DFT results

crystal	symmetry	system	theory	lowest q = 0 optical phonon frequency ν_opt (minus sign if imaginary) [cm^-1]
PaRu2In intermetallic	Fm-3m	-0.8% biaxial strain in the (001) plane	PBEsol	99.25
CoNi7	I4/mmm	-	EAM (force field)	153.9
Ag2SiTe4Zn	I-4	-	r²SCAN	31.90
TiCoPtAl	Pmma	-	EAM (force field)	77.25
MgCu5 intermetallic	P-62m	-	EAM (force field)	101.6
Nb8Co3Cu intermetallic	C222	-	PET-OMat-S (machine-learned potential)	84.68
S5SeTeZn7	R3m	-	PET-MAD-S 1.6 (machine-learned potential)	30.53
Nb4Mn3Fe intermetallic	Pmmm	-	PET-OMat-S (machine-learned potential)	100.8
Ti2Co3Ag2 intermetallic	R3m	-	SevenNet-l3i5 (machine-learned potential)	35.13
MgTi2Pt9	P4/mmm	-	EAM (force field)	45.83
W5Mn	Cmmm	-	PBEsol	113.2
GeSeSn2Te2	P3m1	-	PET-MAD-S 1.6 (machine-learned potential)	26.71